the transition state of the gas-phase abstraction Mo(N(CH3)2)4 + H → Mo(CH3NCH2)(N(CH3)2)3 + H2, doublet path; ωB97X-D3(BJ); magnitude of the imaginary frequency: 897 cm-1; Mo-H distance (additional bond between the two reactants): 1.75 Å; Mo-H Mayer bond order (additional bond between the two reactants): 0.55; total Hirshfeld charge on the first reactant's atoms: 0.03 e; net spin population on the first reactant's atoms: 1.00